Computed values

1. InGa₅Al₂P₆Sb₂ (Fmm2): GFN1-xTB (tight binding) incompressibility 68 GPa
2. magnesium zinc aluminum oxide (MgZnAl₄O₈) (F-43m): MACE-MPA-0 (machine-learned potential) incompressibility 192 GPa
3. intermetallic RuRh₂Al₃ (P-3m1): PBE incompressibility 201 GPa
4. spinel CdIn2O4 (Fd-3m): r2SCAN incompressibility 148 GPa
5. ordered PdSn₀.₅Ge₀.₅ (Pmn2₁): PET-MAD-S 1.6 (machine-learned potential) incompressibility 109 GPa
6. ordered InP₀.₇₅Sb₀.₂₅ (P-43m): PBEsol incompressibility 58 GPa
7. Sc6In2GaN9 (P-31m): PET-OMat-S+D3(BJ) (machine-learned potential) incompressibility 198 GPa
8. K2NiAs2 (Cmcm): PBEsol incompressibility 24 GPa